First-principles data

GGA-PBEsol run on Si₂GeN₄ [No. 11] (remark: doubtful) finished: E_form = -0.9 eV atom⁻¹
LDA run on silver niobate [No. 127] finished: E_form = -2.2 eV atom⁻¹
PET-OMat-S (machine-learned potential) run on Mg₂SnGeN₄ [No. 7] finished: E_form = -0.5 eV atom⁻¹
r2SCAN+D3(BJ) run on ScSbSeTe₂ [No. 160] finished: E_form = -0.8 eV atom⁻¹
PET-MAD-S 1.6+D3(BJ) (machine-learned potential) run on CdZnTe₂ [No. 122] finished: E_form = -0.6 eV atom⁻¹
PET-MAD-S 1.6+D3(BJ) (machine-learned potential) run on InGaP₂ [No. 156] finished: E_form = -0.4 eV atom⁻¹
r²SCAN run on MgSO4 [Cmcm] finished: E_form = -2.2 eV atom⁻¹; vs observed: formation enthalpy -1284.9 kJ/mol (298 K)
SevenNet-0 (machine-learned potential) run on Pt₆SiGe₂ [No. 174] finished: E_form = -0.4 eV atom⁻¹
PET-MAD-S 1.6 (machine-learned potential) run on Cd₂PI [No. 156] finished: E_form = -0.4 eV atom⁻¹
GGA-PBE run on Sc3AlO6 [R3] (remark: doubtful: it includes the strain energy of another functional's geometry) finished: E_form = -3.3 eV atom⁻¹
optB88-vdW run on SnPtS₂Te₂ [No. 10] finished: E_form = -0.4 eV atom⁻¹
GGA-PBEsol run on Li₄ICl₃ [No. 221] finished: E_form = -1.7 eV atom⁻¹
GGA-PBEsol run on HfTiSiGe [Pm] finished: E_form = -0.8 eV atom⁻¹
PBE+D3(BJ) run on In₄Ga₄SSe₇ [No. 156] finished: E_form = -0.5 eV atom⁻¹
LDA run on TiZrNTe2 [R3m] finished: E_form = -1.3 eV atom⁻¹
GGA-PBE run on ZrVMnOs [F-43m] finished: E_form = -0.2 eV atom⁻¹
GGA-PBE run on LaPd₂Sb₂ [No. 129] (remark: doubtful: it includes the strain energy of another functional's geometry) finished: E_form = -0.8 eV atom⁻¹
SevenNet-0 (machine-learned potential) run on Sn₄GeCSi₁₀ [No. 8] finished: E_form = 0.2 eV atom⁻¹
GGA-PBEsol run on YAlSc₈N₁₀ [No. 65] finished: E_form = -1.9 eV atom⁻¹
SevenNet-0 (machine-learned potential) run on Re₂N [No. 194] finished: E_form = 0.0 eV atom⁻¹; vs observed: Re2N (phase not stated): formation enthalpy 0.0145 eV/atom (298 K)
GGA-PBE run on YInGa₃Al₃N₈ [No. 6] (remark: doubtful: it includes the strain energy of another functional's geometry) finished: E_form = -0.8 eV atom⁻¹
rev-vdW-DF2 run on ZrPtS₄ [No. 74] finished: E_form = -1.1 eV atom⁻¹
GGA-PBEsol run on Sn₂Pt₂Se₇S, two-dimensional structure finished: E_form = -0.4 eV atom⁻¹
MACE-MPA-0 (machine-learned potential) run on SbTaO₄ [No. 7] finished: E_form = -2.3 eV atom⁻¹
PBEsol+D3 run on Ga₄Al₃InN₈ [No. 166] (remark: doubtful: it includes the strain energy of another functional's geometry) finished: E_form = -0.8 eV atom⁻¹
AM05 run on Y4Bi3Sb [Pm-3m] (remark: doubtful: it includes the strain energy of another functional's geometry) finished: E_form = -1.0 eV atom⁻¹
LDA run on TiSnS₄ [No. 10], two-dimensional structure, thickness 1 layer (remark: doubtful: it includes the strain energy of another functional's geometry) finished: E_form = -0.9 eV atom⁻¹
MACE-MPA-0 (machine-learned potential) run on Fe2CoPt2Mn3 [C2/m] finished: E_form = 0.0 eV atom⁻¹
MACE-MPA-0 (machine-learned potential) run on RuOCl₂ [No. 71], two-dimensional structure, thickness 1 layer (remark: doubtful: it includes the strain energy of another functional's geometry) finished: E_form = -0.9 eV atom⁻¹
GGA-PBE run on AuCuSn₂ [No. 164] finished: E_form = -0.1 eV atom⁻¹
GGA-PBEsol run on Mn₃FeCo₄B₄ [No. 38] finished: E_form = -0.4 eV atom⁻¹
GGA-PBEsol run on La₄N₂Se₃ [No. 58] (remark: doubtful: it includes the strain energy of another functional's geometry) finished: E_form = -1.9 eV atom⁻¹